r2SCAN+D3(BJ) run on monoclinic TaMo2S6 (tantalum molybdenum sulfide) in Cm finished: formation energy = -1.12 eV atom⁻¹
r²SCAN run on hexagonal intermetallic Zr6RuIn2 in P-62m finished: elastic stiffness coefficient c33 = 157.8 GPa, elastic stiffness coefficient c44 = 51.11 GPa, Hill-averaged Poisson ratio = 0.315, isotropic aggregate V_P = 4.730 km/s, transverse sound velocity v_t of the polycrystalline aggregate = 2.458 km/s, elastic Debye temperature θ_D = 292.5 K
r2SCAN+rVV10 run on tetragonal intermetallic TiIrRhIn in I-4m2, Nb dopant on a Ti site, substitution level 1/8 finished: energy of substitution = 1.00 eV
GGA-PBEsol run on TbTi2Ga4 in I4/mmm, Nb substituting for Ti, 1 in 8 finished: energy of substitution = 0.19 eV
BLYP run on monoclinic K2CaSnO4 (potassium calcium tin oxide) in P2/m finished: calculated largest spacing between adjacent energy levels near the Fermi level = 2.059 eV, calculated occupied-unoccupied gap = 2.059 eV
r²SCAN run on rhombohedral Hf2PtNiSi2 (hafnium platinum nickel silicide) in R3m, (11-20) surface, 6.3 Å thin film finished: surface energy per unit area = 2.33 J/m²
r2SCAN+D3(BJ)+SOC run on Sc5SnBi4 in I4/m, (001) surface, 8.9 Å film finished: work function φ = 4.37 eV
HSE run on orthorhombic Ni2O5P in Fddd, As dopant on a P site, substitution level 1/4 (remark: doubtful: the cells may be in different spin or electronic states, so their differences needn't come from the stated change) finished: mean density of states in a window of roughly ±0.4 eV centred on E_F = 0.009 states/eV per atom, total spin moment m_s of the cell = 0.000 μB, maximum site-projected spin moment = 1.686 μB
HSE run on MnAg3S4 in I-42m, (100) surface, 5.6 Å film (remark: doubtful: it includes the strain energy of another functional's geometry) finished: surface energy per unit area = 0.30 J/m²
r²SCAN run on orthorhombic intermetallic SrCd6Zn2Ag2 in Amm2 finished: atomic volume = 21.7 Å3/atom
r²SCAN run on tetragonal intermetallic Sc5Ir4In(110) surface in P4/mmm, 8.8 Å thin film finished: average distance from each atom to its closest neighbor = 2.725 Å, slab thickness d between the centres of the outermost atoms = 7.078 Å, smallest interatomic separation = 2.661 Å
Stillinger-Weber (force field) run on triclinic ordered Zn0.375Hg0.625Se0.5Te0.5 in P1 finished: G_Hill = 19.63 GPa, isotropic Young's modulus in the Voigt–Reuss–Hill (VRH) scheme = 52.43 GPa, highest Γ-point phonon frequency of the simulation cell = 295.2 cm^-1, enthalpy of mixing ΔH_mix from the I-42m end members Hg2SeTe and Zn2SeTe = 8.463 meV/atom, Hill-averaged Poisson ratio = 0.336, isotropic aggregate V_P = 3.295 km/s
GGA-PBEsol run on Ti2PtNi2, (100) film, about 10 Å thick (on the ordered crystal's own axes), with Co for the outermost Ni finished: work function φ = 4.05 eV
r²SCAN run on rhombohedral YScSe2 (yttrium scandium selenide) in R3m finished: lattice parameter a = 3.877 Å, unit-cell parameter c = 20.55 Å, mass density = 5.433 g cm⁻³, average distance from each atom to its closest neighbor = 2.750 Å, smallest interatomic separation = 2.668 Å
HISS run on Pb2SeTe in Pmn21, (100) surface, 4.5 Å film finished: IP = 5.29 eV
r2SCAN+rVV10 run on La2PtPd2 in Immm, (001) surface, 4.0 Å film finished: work function φ = 2.47 eV
GGA-PBEsol run on orthorhombic intermetallic Sr2Ag3Au3Ga8 in Immm finished: avg. distance from Au to its 5 NNs = 2.634 Å
SCAN+rVV10 run on rhombohedral Al2AsIn3N4(11-20) surface in R3m, 5.3 Å thin film (remark: doubtful: it includes the strain energy of another functional's geometry) finished: surface energy per unit area = 1.27 J/m²
r²SCAN run on tetragonal intermetallic Mn4Co3Ni(100) surface in I4/mmm, 10.0 Å thin film finished: average distance from each atom to its closest neighbor = 2.460 Å, slab thickness d between the centres of the outermost atoms = 8.239 Å, smallest interatomic separation = 2.434 Å
GGA-PBEsol run on thortveitite-type cobalt pyroarsenate(110) surface, 14.9 Å thin film (remark: doubtful: the cells may differ in a second way, such as a distortion that only some of them made, so their differences needn't come from the stated change) finished: conduction band minimum below the vacuum level = 5.33 eV
r2SCAN-L run on monoclinic ordered HgGeP0.5As1.5 in C2, S dopant on an As site (site 2 of 2), with 16.7% sulfur finished: calculated occupied-unoccupied gap = 0.000 eV
r²SCAN run on Ru5Rh in Cm, (010) surface, 4.0 Å film finished: work function φ = 4.45 eV
PET-OMat-S (machine-learned potential) run on Ir12NiRu3 in Immm finished: transverse sound velocity v_t of the polycrystalline aggregate = 3.204 km/s, elastic Debye temperature θ_D = 437.1 K
MS-B86bl run on Cd4HgSe2Te3 in Cm, As substituting for Te (site 2 of 3), 1 in 9 (remark: doubtful: it includes the strain energy of another functional's geometry) finished: energy of substitution = 1.03 eV